Calculated properties

GeCl3 [R-3, #148], under 2 GPa by G0W0+BSE → binding energy of the lowest direct exciton 1.243 eV, energy of the lowest bright exciton 5.647 eV, onset of strong absorption (10 per μm) 5.478 eV, reflectance at 589 nm 8.157 %, refractive index at 589 nm 1.800
ordered GeS0.375Se0.5Te0.125 [P4/mmm, #123] by PET-MAD-S 1.6 (machine-learned potential) → energy of formation -0.11 eV/atom
FeCo2Ge4 [C2/m, #12], (001) in-plane biaxial strain of +1.6% by BEEF-vdW → density of states within about 0.2 eV of the Fermi level 0.509 states/eV per atom, spin polarisation near the Fermi level -14.47 %, largest spin moment on one atom 0.430 μB
Cl [Cmce, #64], under 3 GPa by G0W0+BSE → binding energy of the lowest direct exciton 2.122 eV, refractive index at 589 nm with excitons 1.916